First-principles data

| compound | symmetry | system | method | remark | highest zone-center phonon frequency [cm⁻¹] | experimental value |
|---|---|---|---|---|---|---|
| Hg4 S1 Se1 Te2 | P-42m | - | PET-OMat-S+D3(BJ) (machine-learned potential) | without LO-TO splitting | 220 | - |
| PbZrO2I2 | P4mm | - | PBE+D3(BJ) | without LO-TO splitting | 476 | - |
| Cl2 K1 P1 Pb2 | P-6m2 | - | r²SCAN | without LO-TO splitting | 247 | - |
| C | Fd-3m | - | vdW-DF2 | without LO-TO splitting | 1248 | highest zone-centre phonon = 1332 cm⁻¹ (diamond, single crystal, T2g, Raman) |
| Ag5 Br4 F1 | I4/mmm | - | PET-MAD-S 1.6 (machine-learned potential) | without LO-TO splitting | 207 | - |
| Cd1 Hg1 S1 Te1 | P3m1 | +1.5% uniaxial strain along [11-20], other dimensions held | PBEsol | without LO-TO splitting | 235 | - |
| C15 CaIr2 | Fd-3m | - | PBEsol | without LO-TO splitting | 238 | - |
| B2 MgSc | Pm-3m | - | PET-MAD-S 1.6 (machine-learned potential) | without LO-TO splitting | 274 | - |